Calculated properties

Within rev-vdW-DF2, EtCp(ads) → cyclo[C(CHCH$_3$)CHCHCHCH](ads) + H(ads) on Ru(10$\bar{1}$1) (remark: this method missed its lab check) is found to have an activation barrier from the adsorbed reactant of 0.00 eV. Within rev-vdW-DF2, BCl* + * → B* + Cl* on Mo(111), with * a surface site (remark: this method missed its lab check; the saddle has no imaginary mode on a rigid slab; the saddle is mainly another motion than the bond's breaking) is found to have an activation barrier from the adsorbed reactant of 0.02 eV.